formula  space group  case  functional  result  lab value
LiCaCd(BF4)F4  I-4m2  (100) surface  r²SCAN  VBM depth below vacuum 8.32 eV  -
Mg2PdTe2  #122  (100)-oriented surface  r²SCAN+rVV10  VBM depth below vacuum 4.64 eV  -
Pd2V  #71  -  r²SCAN  mean E_vac for a set of vacancies 1.79 eV  -
AlCa2O9V2  #11  -  r²SCAN+U  crystal density 3.36 g/cm3; ΔE vs. competing phases 84 meV/atom  -
Te4Th  #125  elements: metals  r²SCAN+rVV10  lowest antisite pair formation energy 2.76 eV  -
GaNaO2  #62  -  r²SCAN+rVV10  bulk elastic modulus 85 GPa  -
monoclinic Li2O3Sn  #15  -  r²SCAN  modulus of rigidity 58 GPa; Young's modulus E 146 GPa  -
antiperovskite InNNi3  -  -  r²SCAN+rVV10  volume per atom 11.2 Å³ per atom  -
Y4Ru3Pt9  Pm-3m  -  r²SCAN  bulk elastic modulus 177 GPa  -
HgCdTe2  I-42m  -  HSE06  computed E_g^dir 1.70 eV  -
Cu4RaSe3  #63  -  r²SCAN  ΔE_f -0.68 eV atom⁻¹  -
InLa3S6  #18  -  r²SCAN  crystal density 4.93 g/cm3; ΔE vs. competing phases -8 meV/atom; E_coh 5.29 eV atom⁻¹  density 4.97 g/cm³ (InLa3S6 type, directly measured density)
F6SnSr  #84  -  HSE06  computed E_g^dir 7.43 eV  -
O3Sn2  #148  H_i  the study of a defect in DD-RSH-CAM (with r²SCAN+rVV10's lattice and size correction)  defect acceptor ionization energy E_A − E_V from DD-RSH-CAM 2.49 eV; DD-RSH-CAM depth of the defect's deepest level from the nearer band edge 1.48 eV; DD-RSH-CAM donor level of H_i below the conduction band minimum 1.48 eV; E_f(H_i⁺) at the VBM (DD-RSH-CAM, relative to H2 gas) -0.62 eV  -
NaLa4Pd15  R3m  -  r²SCAN  crystal density 9.56 g/cm3; ΔE vs. competing phases 16 meV/atom; E_coh 4.60 eV atom⁻¹; density of states at the Fermi level 0.45 per eV per atom  -
N2OTi6  #162  (2-1-12)-oriented surface  r²SCAN  electron work function 3.12 eV  -